Compound  Space group  System  Method  Average isomer shift relative to CaSnO3 or SnO2 [mm/s]
Ca2RhPtSn4  Amm2  119Sn Mössbauer spectrum  r²SCAN  1.93
Sc2CoSn6  Cmmm  119Sn Mössbauer spectrum  r²SCAN  2.02
Ca3Pd4Sn7  C2/m  119Sn nuclear gamma resonance (NGR) spectrum  r²SCAN  2.07
La2Au4GaSn3  P-4m2  119Sn Mössbauer spectrum  r²SCAN  1.75
Y3Ni4Sn4  Immm  119Sn nuclear gamma resonance (NGR) spectrum  r²SCAN  1.69
SrPb2Sn3Te6  C2/m  119Sn nuclear gamma resonance (NGR) spectrum  r²SCAN+rVV10  3.67
Ca4AlSn3  Pmm2  119Sn nuclear gamma resonance (NGR) spectrum  r²SCAN  1.93
CaMgSn2Se4  P2/m  119Sn nuclear gamma resonance (NGR) spectrum  r²SCAN+rVV10  3.99
SrSn6Bi2  C2/m  119Sn Mössbauer spectrum  r²SCAN+rVV10  2.48
Sc2Ru3Sn5  I-43m  119Sn nuclear gamma resonance (NGR) spectrum  r²SCAN  1.85
Ba2PdSn2  C2/m  119Sn Mössbauer spectrum  r²SCAN  1.99
Ag2ScSn3Te6  C2/m  119Sn nuclear gamma resonance (NGR) spectrum  r²SCAN+rVV10  3.34
HfZr3Sn2C2  P3m1  119Sn nuclear gamma resonance (NGR) spectrum  r²SCAN  2.05
Ca3Cu2Sn4  C2/m  119Sn nuclear gamma resonance (NGR) spectrum  r²SCAN  2.00
CoSn2  Cmce  119Sn nuclear gamma resonance (NGR) spectrum  r²SCAN  1.86
Ba3In2Sn9  Immm  119Sn nuclear gamma resonance (NGR) spectrum  r²SCAN  2.58